Crystal, Theory, Remark, CBM effective mass [m_0]
A-lanthana, DFT-PBE, doubtful, 1.45